DFT results

DFT (r2SCAN) gives VSb2 (I4/mcm) (-1% biaxial strain in the (110) plane) a lowest optical-branch frequency at the BZ center (negative for an imaginary mode) of 111.6 cm-1.
HISS gives Mg2VO4 (C2/m) a cell volume per atom of 11.2 Å³/atom.
r2SCAN0 predicts that Cu2HgSnTe4 (I-42m) ((001) plane strained biaxially by +2.25%) has a cell volume per atom of 30.5 Å³/atom.
DFT (PBEsol) gives MgBe4SSe4 (I-4m2) a cell volume per atom of 17.9 Å³/atom.
EAM (force field) predicts that Ag2Ni5 (I4/mmm) has a cell volume per atom of 12.9 Å³/atom.
DFT (PBEsol) predicts that Ga2AlBN4 (P-42m) has a lowest optical-branch frequency at the BZ center (negative for an imaginary mode) of 199.8 cm-1, a mean clamped-ion dielectric constant of 5.501, an average κL at 300 K of 83.32 W/(m K), a basal-plane (⊥ c) lattice thermal conductivity at T = 300 K of 90.06 W/(m K), a c-axis component of the lattice thermal conductivity tensor at 300 K of 69.84 W/(m K) and an orientation-averaged phonon thermal conductivity at 300 K for isotopically pure material of 90.63 W/(m K).
DFT (r2SCAN) predicts that Sr5Al (R32) (remark: doubtful: the average over energy may be far from the value at the Fermi level itself, and can even change the other way) has an average DOS within approximately ±0.2 eV of the Fermi level of 1.150 states/eV per atom.
HSE12s predicts that BaIrGe2 (R-3m) (remark: without LO-TO splitting) has a top zone-centre optical mode of 196 cm-1.